Calculated properties

compound & symmetry & case & functional & remark & result \\
\hline
β-Si3N4(0001) with 6.0 NH2 and 6.0 NH per nm² & - & reaction N-Zr(C5H5)(NH2)2* + NH3 → N-Zr(NH2)3* + CpH (co-reactant's ligand exchange; following N-H* + ZrCp(NMe2)3 → N-Zr(C5H5)(NMe2)2* + HNMe2 and then N-Zr(C5H5)(NMe2)2* + NH3 → N-Zr(C5H5)(NH2)(NMe2)* + HNMe2 and then N-Zr(C5H5)(NH2)(NMe2)* + NH3 → N-Zr(C5H5)(NH2)2* + HNMe2; the grafted Zr is bonded to one NH of the surface), 1.50 nm² cell & transition-state theory on rev-vdW-DF2//r²SCAN+rVV10 & r2SCAN+rVV10 missed its lab check on barriers; a higher saddle may lie on the way & base-10 logarithm of the forward reaction rate (s⁻¹ per vacant site) for the gaseous reactant at 1 Torr and 100 °C -13.4; base-10 logarithm of the forward reaction rate (s⁻¹ per vacant site) for the gaseous reactant at 1 Torr and 200 °C -10.0; base-10 logarithm of the forward reaction rate (s⁻¹ per vacant site) for the gaseous reactant at 1 Torr and 300 °C -7.7; base-10 logarithm of the forward reaction rate (s⁻¹ per vacant site) for the gaseous reactant at 1 Torr and 400 °C -6.1; log10(k/s⁻¹) from the adsorbed state at 100 °C -9.7; log10(k/s⁻¹) from the adsorbed state at 200 °C -4.6 \\
monoclinic hafnium oxide & #14 & calcium incorporated on the hafnium sublattice adjacent to tungsten incorporated on the hafnium sublattice, charge +1, spin 1/2, about C1 symmetry & DD-PBE0 on HSE06 geometries & this charge is never the stable one & total spin population on the Ca atoms 0.00 electrons; total spin population on the Hf atoms -0.03 electrons; total spin population on the O atoms 1.03 electrons; total spin population on the W atoms 0.00 electrons \\
SiHI$_{3}$_ad → SiI$_{3}$_ad + H_ad on TiSi$_{2}$(021) (C49 phase, Si termination, axes b > c > a) & - & - & rev-vdW-DF2 & not checked against measurements; the surface itself rearranges; an adsorbate has partly split & ΔE$_{r}$ (each adsorbed species calculated separately) -1.31 eV \\
Ge(110), with one H on each top Ge atom & - & etch step (*Ge)(*GeH)GeBr2 + Br2(g) → (*GeH)GeBr3 + *GeBr (Br2 breaking the Ge-Ge back bond; once the site has reacted with 1 HBr), 1.36 nm² cell & r²SCAN+rVV10 & - & length of the new Ge-Br bond in the product (shorter of two) 2.32 Å; length of the new Ge-Br bond in the product (longer of two) 2.36 Å \\
bare Ru(0001) & - & C atom (bonded to H, 2 C and Hf; one of 6 alike) of intact adsorbed HfCp2Me2, coverage 0.99 per nm² & r²SCAN ΔSCF on r²SCAN+rVV10 geometries & not checked against measurements; partly dissociated, with a bond stretched by over 18% & core-level C 1s binding-energy shift (relative to C bonded to H, 2 C and Hf in gaseous HfCp2Me2, after adding the adsorbate-free surface's work function) -0.54 eV; initial-state part of the C 1s shift (relative to C bonded to H, 2 C and Hf in gaseous HfCp2Me2, after adding the adsorbate-free surface's work function) 1.67 eV; final-state (screening) part of the C 1s shift (relative to C bonded to H, 2 C and Hf in gaseous HfCp2Me2, after adding the adsorbate-free surface's work function) -2.21 eV \\
HfZrO$_{4}$ (HZO) & #2 & cobalt incorporated on the hafnium sublattice, an ordered alloy, with the pure elements as reservoirs & r²SCAN with HSE06 band edges & not checked against measurements & energy of defect formation with the Fermi level at the gap centre 8.55 eV; stable charge state q at midgap E$_{F}$ -2 e \\
amorphous gallium zinc oxide with an atomic Ga:Zn ratio of 1:1 & - & O atom (bonded to 3 Ga; 3.52 Å from the defect) at interstitial H (charge -1; as a hydroxyl; nearest metals Zn at 2.6 Å, Ga at 2.6 Å, Zn at 2.7 Å, Zn at 2.8 Å and Ga at 2.9 Å) & LAK on r²SCAN geometries & such values missed their lab check; a learned potential made the glass; metals trap two of the electrons & ¹⁷O quadrupolar coupling constant C_Q 4.54 MHz \\
Fe (iron) & #229 & in tension along [110], other stresses relaxed & DFT (PBEsol) & past the first instability in PBEsol & bond length d of the most stretched Fe–Fe pair at a tensile strain of 15% 2.627 Å; bond length d of the most stretched Fe–Fe pair at a tensile strain of 17.5% 2.664 Å; bond length d of the most stretched Fe–Fe pair at a tensile strain of 20% 2.702 Å; bond length d of the most stretched Fe–Fe pair at a tensile strain of 22.5% 2.740 Å; bond length d of the most stretched Fe–Fe pair at a tensile strain of 25% 2.780 Å; bond length d of the most stretched Fe–Fe pair at a tensile strain of 27.5% 2.822 Å \\
metathesis reaction SiH$_{2}$ClCH$_{2}$CH$_{3}$ + Zn(C$_{2}$H$_{5}$)$_{2}$ → SiH$_{2}$(CH$_{2}$CH$_{3}$)$_{2}$ + Zn(C$_{2}$H$_{5}$)Cl in the gas phase & - & - & PW6B95-D3(BJ)//ωB97X-D3(BJ) & not checked against measurements & enthalpy of reaction at 298 K -68.8 kJ mol⁻¹ \\
Os (osmium) & #194 & in shear on (0001) along [1-100], other stresses relaxed & DFT (PBEsol) & - & true stress in shear at 1.4% strain 3.88 GPa; true stress in shear at 3.5% strain 9.55 GPa; true stress in shear at 7% strain 18.0 GPa; true stress in shear at 10.5% strain 23.9 GPa; true stress in shear at 12.2% strain 24.9 GPa; true stress in shear at 13.1% strain 24.9 GPa \\
Ruddlesden-Popper phase Sr$_{4}$Ti$_{3}$O$_{10}$ with 2 Ca substituted for Sr in a cell of 2 formula units & - & lowest arrangement found, stress-free, space group Pc & DFT (PBEsol) & not checked against measurements; the Ruddlesden-Popper cell can't hold tilts that may lower it & theoretical energy gap 1.91 eV \\
hydroxylated (111)-oriented slab of bixbyite In$_{2}$O$_{3}$ with 3.4 bridged OH groups per nm² & - & Hf atom (in C12H33HfN4; bonded to 4 N, and to O of the surface) of reacted Hf(NEtMe)4 (turned into C12H33HfN4 (with H from the slab, on O)), coverage 0.56 per nm² & HSE06 ΔSCF on r²SCAN+rVV10 geometries & not checked against measurements; other products may be lower; less sure for a transition metal in a compound & ΔBE(Hf 4f7/2) vs. Hf bonded to 4 N in Hf(NEtMe)4(g) 0.27 eV \\